Simulation summary

Calculations on Zn3AuSc2 in Fmmm with r2SCAN yield an unscreened Drude ħω_p of 4.69 eV, a minimum Drude plasma frequency over polarization directions of 3.89 eV, a lowest plasmon energy of 6.99 eV, a plasmonic figure of merit −ε′/ε″ at 633 nm of 0.46, an α_s (opaque sample) of 40 % and a T_vis of a 10 nm film of 36 %. With r2SCAN, we obtain for Zn2Ir3 in R-3m an unscreened Drude ħω_p of 5.22 eV, a minimum Drude plasma frequency over polarization directions of 2.57 eV, a lowest plasmon energy of 15.01 eV, a plasmonic figure of merit −ε′/ε″ at 633 nm of 0.30, an α_s (opaque sample) of 33 % and a T_vis of a 10 nm film of 15 %. With r2SCAN, we obtain for IrAcSbO in P4/nmm an unscreened Drude ħω_p of 3.02 eV, a minimum Drude plasma frequency over polarization directions of 0.83 eV, a lowest plasmon energy of 12.15 eV, an interband absorption onset energy of 0.37 eV, an α_s (opaque sample) of 63 % and a T_vis of a 10 nm film of 41 %. Calculations on YNiAl in Pnma with r2SCAN yield an unscreened Drude ħω_p of 3.30 eV, a minimum Drude plasma frequency over polarization directions of 2.67 eV, a lowest plasmon energy of 14.52 eV, a plasmonic figure of merit −ε′/ε″ at 633 nm of 0.04, an α_s (opaque sample) of 40 % and a T_vis of a 10 nm film of 22 %. Calculations on Zn5Rh2Sr in Immm with r2SCAN yield an unscreened Drude ħω_p of 4.80 eV, a minimum Drude plasma frequency over polarization directions of 4.35 eV, a lowest plasmon energy of 11.17 eV, a plasmonic figure of merit −ε′/ε″ at 633 nm of 0.86, an α_s (opaque sample) of 34 % and a T_vis of a 10 nm film of 35 %. With r2SCAN+rVV10, we obtain for AuSn3Se2 in I4/mmm an unscreened Drude ħω_p of 5.71 eV, a minimum Drude plasma frequency over polarization directions of 5.56 eV, a lowest plasmon energy of 15.52 eV, a plasmonic figure of merit −ε′/ε″ at 633 nm of 0.26, an α_s (opaque sample) of 36 % and a T_vis of a 10 nm film of 19 %. Calculations on Ca2Mg in Cmcm with r2SCAN yield an unscreened Drude ħω_p of 3.90 eV, a minimum Drude plasma frequency over polarization directions of 3.77 eV, a lowest plasmon energy of 9.22 eV, a plasmonic figure of merit −ε′/ε″ at 633 nm of 0.86, an α_s (opaque sample) of 28 % and a T_vis of a 10 nm film of 47 %. With r2SCAN, we obtain for In5ZnMg4 in P4/mmm an unscreened Drude ħω_p of 8.25 eV, a minimum Drude plasma frequency over polarization directions of 6.90 eV, a lowest plasmon energy of 11.49 eV, a plasmonic figure of merit −ε′/ε″ at 633 nm of 1.4, an α_s (opaque sample) of 14 % and a T_vis of a 10 nm film of 13 %.